Computed values

## rhombohedral Bi2SbTe5 [No. 166]
r2SCAN+rVV10 results
mass density: 7.28 g/cm^3
energy above the lowest-energy combination of other phases: 82 meV atom⁻¹
cohesion energy: 2.68 eV/atom
DOS at the Fermi level: 0.36 per eV per atom